Computed values

formula; space group; system; method; remark; result
Cs₂AgInCl₆ double perovskite; Fm3̄m, No. 225; Se(Cl), 16.7% Se substitution; DFT-PBE; -; average of the 2 shortest interatomic distances from the doping site 2.619 Å
Ta₂O₅; C2/m, No. 12; P(O) (site 1 of 3), 20% P substitution; DFT-PBEsol; -; average of the 2 shortest interatomic distances from the doping site 2.447 Å
Te; P3₁21, No. 152; As(Te), sublattice concentration 1/27; DFT-PBE; -; average of the 2 shortest interatomic distances from the doping site 2.743 Å
PdBr₂; C2/c, No. 15; Te(Br), 12.5% Te substitution; PBE+D3(BJ); -; "average of the 2 shortest interatomic distances from the doping site 2.559 Å; relative variation of the volume per atom -5.863 %"
Zr₆NiTe₂; P6̄2m, No. 189; Hf(Zr) (14-fold site), 16.7% Hf substitution; DFT (LDA); doubtful; average of the 2 shortest interatomic distances from the doping site 2.535 Å
Ba₂ZrHfO₆; P4/mmm, No. 123; Cl(O) (next to 1 Hf and 1 Zr), 16.7% Cl substitution; DFT-PBE; -; "average of the 2 shortest interatomic distances from the doping site 3.032 Å; relative variation of the volume per atom 27.74 %"
cubic perovskite BaZrO₃; -; As(O), 16.7% As substitution; DFT-PBE; -; "average of the 2 shortest interatomic distances from the doping site 2.694 Å; relative variation of the volume per atom 14.43 %"
SrAg4PbO4; C2; Cl substituting for O (3-fold site), 1 in 12; DFT-PBE; -; "average of the 2 shortest interatomic distances from the doping site 2.593 Å; relative variation of the volume per atom 5.762 %"
Sr₂MgReO₆; Fm3̄m, No. 225; S(O), sublattice concentration 1/24; DFT-PBE; -; "average of the 2 shortest interatomic distances from the doping site 2.275 Å; relative variation of the volume per atom 3.941 %"